Within DFT (r2SCAN), In substituting for Pd in PdAu2Zn5 (C2/m) (1 in 4) is found to have a ΔE<sub>sub</sub> of 1.92 eV. F substituting for O (site 2 of 3) in HgZn3O4 (Pmn21) (1 in 16) was studied in hybrid DFT (HSE06) (remark: doubtful: it includes the strain energy of another functional's geometry), where its ΔE<sub>sub</sub> equals -0.81 eV. Within DFT (PBEsol), gallium on the cadmium site in double perovskite Ba2CdWO6 (Fm-3m) (1 in every 4 substituted) (remark: doubtful) is found to have a ΔE<sub>sub</sub> of 0.43 eV. Ti substituting for V (13-fold site) in V3Pd2 (I4/mmm) (1 in 15) was studied in PET-MAD-S 1.6 (machine-learned potential), where its ΔE<sub>sub</sub> equals -0.45 eV. Within DFT (PBEsol), a vanadium dopant on a Sn site in A15 Nb<sub>3</sub>Sn (Pm-3n) (1 out of 8) is found to have a ΔE<sub>sub</sub> of 0.60 eV. Within DFT (r2SCAN), the Au<sub>Cd</sub> defect (site 2 of 2) in Cd<sub>5</sub>HgSe<sub>6</sub> (P31m) (1 out of 15) (remark: doubtful: it includes the strain energy of another functional's geometry) is found to have a ΔE<sub>sub</sub> of 2.45 eV. The P<sub>S</sub> defect in TaNb<sub>4</sub>Se<sub>2</sub>S<sub>2</sub> (C2/m) (1 out of 6) was studied in hybrid DFT (HSE06), where its ΔE<sub>sub</sub> equals -0.04 eV. Within MS-PBEl, the Cd<sub>Ga</sub> defect (site 2 of 3) in Ba<sub>2</sub>Au<sub>3</sub>Ga<sub>4</sub>Ge (C222) (1 out of 12) (remark: doubtful: it includes the strain energy of another functional's geometry) is found to have a ΔE<sub>sub</sub> of 0.41 eV. Sn substituting for Cu (site 1 of 2) in Cu2ZnGeTe4 (I-4) (1 in 10) was studied in r²SCAN+SOC (remark: doubtful: it includes the strain energy of another functional's geometry), where its ΔE<sub>sub</sub> equals 1.73 eV. The Ge<sub>In</sub> defect in TiCu<sub>9</sub>In<sub>2</sub> (R-3m) (1 out of 8) was studied in hybrid DFT (HSE06) (remark: doubtful), where its ΔE<sub>sub</sub> equals 0.58 eV. Within hybrid DFT (HSE06), the Zn<sub>In</sub> defect in Mg<sub>9</sub>InSn<sub>2</sub> (P4/mmm) (1 out of 4) (remark: doubtful: it includes the strain energy of another functional's geometry) is found to have a ΔE<sub>sub</sub> of 0.43 eV. Within DFT (r2SCAN), the Zn<sub>In</sub> defect in Zr<sub>2</sub>PdCu<sub>3</sub>In<sub>2</sub> (P-4m2) (1 out of 8) is found to have a ΔE<sub>sub</sub> of 0.25 eV. Within r²SCAN+rVV10, Mn substituting for Al in Co2AlSi2 (P-3m1) (1 in 6) is found to have a ΔE<sub>sub</sub> of 0.70 eV. Within DFT (PBEsol), the Ga<sub>Sn</sub> defect (8-fold site) in Sr<sub>2</sub>AgSn<sub>5</sub> (I4mm) (1 out of 20) is found to have a ΔE<sub>sub</sub> of 0.23 eV. Within r²SCAN+SOC, the Ge<sub>In</sub> defect (site 2 of 4) in In<sub>7</sub>P<sub>5</sub>As<sub>2</sub> (I-4m2) (1 out of 14) (remark: doubtful: it includes the strain energy of another functional's geometry) is found to have a ΔE<sub>sub</sub> of 1.39 eV. The Zn<sub>Ga</sub> defect in Ga<sub>2</sub>S<sub>3</sub> (I4<sub>1</sub>md) (1 out of 16) was studied in DFT (r2SCAN), where its ΔE<sub>sub</sub> equals 1.39 eV.